First-principles data

We ran HSE06 on an N vacancy near the interface of SiO2 on the polar faces of GaN (1.3-Å depth in GaN relative to interface 1, (0001) (Ga-polar) GaN face adjoining SiO2, bonded to 4 Ga atoms) (remark: one site in one model) and found that its total spin moment in charge state -2 is 1 μ_B, its minimum gallium–gallium separation across the vacancy in the -2 charge state is 2.56 Å and its Hirshfeld spin population of the most spin-polarized atom, Ga, charge state -2 is 0.36 μ_B.

When N on S's site in free-standing monolayer WS2 (2H) under 2% biaxial tension is calculated with HSE06 (remark: such sites, shapes and spins missed their lab check), the net spin magnetic moment (q = -1) is 0.0 μ_B, the distance from N to the nearest W atom, charge state q = -1 is 2.02 Å and the Bader charge of the N atom in charge state -1 is -1.31 e.

We ran HSE06 on O vacancy decorated with 2 H atoms near the amorphous Al2O3/amorphous InGa3Zn2O8 interface (1.2 angstroms inside the Al2O3 (amorphous) from interface 1) (remark: one site in one model; the passivant doesn't stay bonded at the defect; its depth differs with its charge) and found that its total spin moment in charge state +4 is 0.00 μ_B.

We ran HSE06 on an oxygen vacancy close to the interface between amorphous SiO2 and (-201) β-Ga2O3 (d = 1.4 Å from interface 1 into a-SiO2, local coordination 2 × Si) (remark: one site in one model) and found that its total spin moment in charge state 0 is 0.00 μ_B and its minimum silicon–silicon separation across the vacancy in the 0 charge state is 5.46 Å.

We ran HSE06 on interstitial H near the interface of Al2O3 on GaN(0001) (0.6 Å into the amorphous Al2O3 from interface 1, the Ga face, (0001), of GaN against Al2O3, bonded to 1 O at charge +1, bonded to 1 Al at charge -1) (remark: one site in one model) and found that its total spin moment in charge state 0 is 1 μ_B, its IAO partial charge on H (charge state 0) is 0.05 e and its Hirshfeld spin population of the most spin-polarized atom, H, charge state 0 is 0.39 μ_B.

We ran HSE06 on a near-interface arsenic vacancy at the Al2O3/In0.5Ga0.5As(001) interface with cation termination (within the In0.5Ga0.5As layer, 4.8 Å from its lower (001) face (cation-terminated) adjoining Al2O3 at interface 2, first shell 2 Ga + 2 In) (remark: one site in one model) and found that its total spin moment in charge state +2 is 1 μ_B, its minimum indium–indium separation across the vacancy in the +2 charge state is 4.35 Å and its Hirshfeld spin population of the most spin-polarized atom, In, charge state +2 is 0.38 μ_B.

We ran HSE06 on an N vacancy near the interface of Si3N4 on Si(111) (1.2 Å into the amorphous Si3N4 from interface 2, at a site bonded to 3 Si) (remark: one site in one model) and found that its total spin moment in charge state +1 is 0.00 μ_B and its minimum silicon–silicon separation across the vacancy in the +1 charge state is 2.72 Å.

When a Si dangling bond (backed by three Si, a centre of the Pb family) near the interface of model 2 of the SiO2/Si(001) interface (1.3 Å from interface 2 on the Si side) is calculated with HSE06 (remark: one site in one model), the total spin moment in charge state -1 is 0.00 μ_B, the minimum bond length at the Si atom (Si–Si bond), charge state -1 is 2.279 Å and the IAO partial charge on Si (charge state -1) is -0.39 e.

We ran HSE06 on interstitial oxygen near the interface between amorphous HfO2 and the underlying amorphous SiO2 (defect bonded to 1 Hf and 1 Si at q = 0 and to 2 Hf and 1 Si at q = -2, located in amorphous SiO2 0.7 Å from interface 2) (remark: one site in one model; its depth differs with its charge) and found that its total spin moment in charge state -2 is 0.00 μ_B, its d_min of the O atom (bond to Si, q = -2) is 1.616 Å and its IAO partial charge on O (charge state -2) is -0.85 e.

We ran HSE06 on an O vacancy with added F near the interface of orthorhombic Hf0.5Zr0.5O2(100) on amorphous SiO2 (0.7 Å into the orthorhombic Hf0.5Zr0.5O2 from interface 1) (remark: one site in one model) and found that its total spin moment in charge state -1 is 0.00 μ_B, its d_min of the F atom (bond to Hf, q = -1) is 2.109 Å and its IAO partial charge on F (charge state -1) is -0.51 e.

When an O vacancy near the interface of SiO2 on Si0.75Ge0.25(001) strained to Si (0.2 Å into the Si0.75Ge0.25 from interface 2, at a site bonded to 2 Si) is calculated with HSE06 (remark: one site in one model), the total spin moment in charge state +2 is 0.00 μ_B and the minimum silicon–silicon separation across the vacancy in the +2 charge state is 4.89 Å.

We ran HSE06-D3(BJ) on r2SCAN+rVV10 geometries on a single F atom on freestanding graphene with one C monovacancy (at the top of the permeation barrier) and found that its total magnetic moment is 1 μ_B.

When an O vacancy near the interface of amorphous Al2O3 on bixbyite In2O3(001) (5.2 Å into the amorphous Al2O3 from interface 1, at a site bonded to 3 Al) is calculated with HSE06 (remark: one site in one model; the defect moves or rebonds away from this site), the total spin moment in charge state +1 is 1 μ_B, the minimum aluminum–aluminum separation across the vacancy in the +1 charge state is 3.15 Å and the Hirshfeld spin population of the most spin-polarized atom, Al, charge state +1 is 0.40 μ_B.

We ran HSE06 on interstitial oxygen near the interface between amorphous HfO2 and the underlying amorphous InGaZnO4 (0.5 Å into the amorphous HfO2 from interface 1, bonded to 1 Hf + 1 O + 1 Zn at charge 0, bonded to 1 Hf + 1 In + 1 Zn at charge -2) (remark: one site in one model; its depth differs with its charge) and found that its total spin moment in charge state -2 is 0.00 μ_B, its d_min of the O atom (bond to Zn, q = -2) is 2.03 Å and its IAO partial charge on O (charge state -2) is -0.95 e.

We ran HSE06 on interstitial H near the interface of Al2O3 on 4H-SiC(0001) (4.9 Å into the amorphous Al2O3 from interface 1, the Si face, (0001), of 4H-SiC against Al2O3, bonded to 1 O at charge +1, bonded to 2 Al at charge -1) (remark: one site in one model) and found that its total spin moment in charge state 0 is 1 μ_B, its IAO partial charge on H (charge state 0) is 0.06 e and its Hirshfeld spin population of the most spin-polarized atom, H, charge state 0 is 0.54 μ_B.

We ran HSE06 on silicon atom replacing tin in a free-standing 1T-SnSe2 monolayer (remark: such sites, shapes and spins missed their lab check) and found that its net spin magnetic moment (q = 0) is 0.0 μ_B, its distance from Si to the nearest Se atom, charge state q = 0 is 2.51 Å and its Bader charge of the Si atom in charge state 0 is 1.81 e.